Calculated properties

When As_S (next to 1 In, 2 Mg and 1 Sc) in InMgS4Sc in Imma, #74 (site fraction 1/16) is calculated with LDA (remark: doubtful), the total magnetization of the cell is 0.251 μB and the largest atomic spin magnetic moment is 0.076 μB.